Calculated properties

When an In atom (bonded to 5 O at 2.05 to 2.47 Å) in In-Zn-O in the amorphous phase (In:Zn at. ratio 5:1) (no defects, quench #7) is calculated with r²SCAN with semicore states (remark: such values missed their lab check, which had only other elements; a learned potential made the glass), the ¹¹⁵In NQCC (C_Q) is 287 MHz.